polar orthorhombic Hf0.5Zr0.5O2 (space group 29) with a cation-site Ce fraction of 6.25%, (001) film at 0% biaxial strain, one quasi-random Hf15Zr15Ce2O64 cell; r2SCAN+rVV10; effective CN of O 3.4; average bond length of O 2.145 Å
CH3C(CH3)NH adsorbed on the Mo (111) facet; r2SCAN+rVV10//rev-vdW-DF2 (remark: the same calculation in rev-vdW-DF2 missed its lab check on binding energies); harmonic free energy of adsorption at 10 Pa and 200 °C -1.00 eV; harmonic free energy of adsorption at 10 Pa and 300 °C -0.72 eV; harmonic free energy of adsorption at 10 Pa and 400 °C -0.44 eV